Compound, Symmetry, Case, Theory, Lowest empty surface level below the bottom of the conduction band [eV], Direction-averaged surface stress (tensile positive) [N/m]
orthorhombic Mg2AsN3, Cmc2_1, "(100) slab, outermost layer Mg, subsurface N", r2SCAN, 0.37, 1.2
orthorhombic CaSrSi, Pnma, "(001) slab, outermost layer Sr, subsurface Si", r2SCAN, 0.21, 0.1